Simulation summary

| compound | case | method | remark | configuration-coordinate difference ΔQ between the q = 0 and q = -1 equilibrium geometries [amu^½ Å] | largest atom displacement on changing charge state, 0/-1 [angstrom] |
|---|---|---|---|---|---|
| m-HfO$_2$ | silver substituting for hafnium, net spin 1 μB at charge 0 and 0 μB at charge -1 | HSE | one charge is never the lowest (negative U) | 3.39 | 0.20 |